{"compound": "parallel-stacked bilayer MoSe2 at the midpoint of the sliding path from AbA BcB to AbA CaC", "system": "stacking read from the bottom up, capitals denote anions, electrostatically doped in a symmetric double-gate geometry, carrier temperature 300 K, ions clamped", "method": "r2SCAN+rVV10", "remark": "not checked against measurements", "electronic free energy relative to AbA BcB stacking at a hole density of 3×10¹³ cm⁻² [meV per unit cell]": 16.21, "electronic free energy relative to AbA BcB stacking at a hole density of 1×10¹³ cm⁻² [meV per unit cell]": 15.57, "electronic free energy relative to AbA BcB stacking at a hole density of 0.3×10¹³ cm⁻² [meV per unit cell]": 15.27, "electronic free energy relative to AbA BcB stacking with no carriers [meV per unit cell]": 15.14, "electronic free-energy difference ΔF from the AbA BcB configuration at 0.3×10¹³ electrons/cm² [meV per unit cell]": 15.15, "electronic free-energy difference ΔF from the AbA BcB configuration at 1×10¹³ electrons/cm² [meV per unit cell]": 15.17}
{"compound": "R-type WS2/MoS2 heterobilayer (WS2 on top) with AbA CaC stacking", "system": "stacking read from the bottom up, capitals denote anions, lattice-matched by strain, electrostatically doped in a symmetric double-gate geometry, carrier temperature 300 K, ions clamped", "method": "DFT-LDA", "remark": "not checked against measurements", "electronic free energy relative to AbA BcB stacking at a hole density of 3×10¹³ cm⁻² [meV per unit cell]": -1.42, "electronic free energy relative to AbA BcB stacking at a hole density of 1×10¹³ cm⁻² [meV per unit cell]": -1.50, "electronic free energy relative to AbA BcB stacking at a hole density of 0.3×10¹³ cm⁻² [meV per unit cell]": -1.53, "electronic free energy relative to AbA BcB stacking with no carriers [meV per unit cell]": -1.54, "electronic free-energy difference ΔF from the AbA BcB configuration at 0.3×10¹³ electrons/cm² [meV per unit cell]": -1.41, "electronic free-energy difference ΔF from the AbA BcB configuration at 1×10¹³ electrons/cm² [meV per unit cell]": -1.14}